Calculated properties

Compound & Space group & System & Method & Result \\
\hline
tetragonal Zr$_{4}$RhCo & I422, no. 97 & - & MS-B86bl & DOS within ~0.4 eV of E$_{F}$ 1.165 states/eV per atom \\
monoclinic Zn$_{2}$V$_{3}$O$_{8}$ & C2/m, no. 12 & neutral vanadium on the Zn site, 26 atoms per supercell & r2SCAN+D3(BJ)-ATM & total magnetic moment per cell 9 μB; maximum local spin moment 1.178 μB \\